DFT results

compound, case, theory, Bader charge of Rh (ground state) [e], "Bader charge of Rh (with the core hole, counting its charge) [e]", range of the initial-state Rh 3d5/2 shifts over the like atoms (highest less lowest) [eV]
pristine Rh(111), "surface Rh atom (bonded to 9 Rh, and to O of the adsorbate; 0.1 Å above the adsorbate-free surface's top heavy atom; one of 2 alike) beside intact adsorbed hexafluoroacetylacetone (enol), adsorbate coverage of 1.01 per nm²", r²SCAN on r²SCAN+rVV10 geometries, 0.09, -0.03, 0.24